Compound  Space group  Case  Functional  Remark  Result
Ru3Co  P-6m2  isolated Nb solute atom  r2SCAN meta-GGA  it replaces Co; with a chemical potential of 0.0 eV for the replaced atom  E_sol relative to the pure solute element -1.00 eV
α-molybdenum disilicide  -  dilute Si-site B  r2SCAN meta-GGA  with a chemical potential of -0.55 eV for the replaced atom  E_sol relative to the pure solute element 1.14 eV
Ga3Co2La3(001)  C2/m  terminated by half a plane of Ga over La  r2SCAN meta-GGA  -  E_surf 0.91 J m-2
LaSb3Te6  P2_1/m  Sb vacancy defect, site 2e at 0.61 0.25 0.14  HSE06 hybrid DFT  -  (−1/+1) thermodynamic transition level above the valence band edge 0.13 eV; (−1/+1) thermodynamic transition level below the conduction band edge 0.71 eV; (−3/−1) thermodynamic transition level above the valence band edge 0.36 eV; (−3/−1) thermodynamic transition level below the conduction band edge 0.47 eV
Zr3HfC4(100)  Pm-3m  terminated by Zr2C2 over HfZrC2  r2SCAN meta-GGA  -  E_vac − E_F 3.98 eV
Cr3CAs(130)  Cmcm  terminated by As over 3 Cr  r2SCAN meta-GGA  -  E_vac − E_F 4.50 eV
CsCl-type RhMg(111)  -  terminated by half a plane of Rh over Mg  r2SCAN meta-GGA  -  mean in-plane tensile surface stress 1.2 N/m
VMo2O6  P42/mnm  -  r²SCAN+U  -  local magnetic moment on V 1.14 Bohr magnetons; local magnetic moment on Mo 1.14 Bohr magnetons
GaCrTe3  P21/m  -  r²SCAN+rVV10  -  electron affinity of an isolated layer 4.73 eV; vertical distance between the top and bottom atoms of a layer 7.83 Å; bulk layer spacing d 10.78 Å; closest atomic contact between neighboring layers 4.02 Å
scandium(III) selenide  C2/m  Se-site F, site 4i at 0.26 0 0.75  DD-RSH-CAM  -  (0/+1) thermodynamic transition level above the valence band edge 1.63 eV; donor ionization energy (0/+1) 0.01 eV
Pt2Y(111)  Fd-3m  terminated by 3 Pt over Y and, on the other side, terminated by Y over Pt  r2SCAN meta-GGA  -  mean specific surface energy 1.73 J m-2; mean tensile surface stress τ (in-plane average) 1.5 N/m
molybdenum trioxide  Pna2_1  O-site S, site 4a at 0.2 0.29 0.46  r²SCAN with HSE06 band edges  further charges may be stable  emission linewidth at 300 K for hole capture by the +1 charge state 0.43 eV